Simulation summary

At the r²SCAN level, Sc4SbP2 in Cmcm shows an absorption of a small sphere in water (400 to 700 nm) of 12 μm²/μm³ and an absorption of a small sphere in water (700 to 1350 nm) of 8.3 μm²/μm³.